Compound & Space group & Case & Method & Mean initial-state Be 1s core-level binding energy [eV] & Site-to-site spread (max − min) of Be 1s binding energies in the initial-state approximation [eV] \\
\hline
orthorhombic BeCN2 & Pna21, #33 & element: Be & r2SCAN, initial state alone & 108.49 & 0.00 \\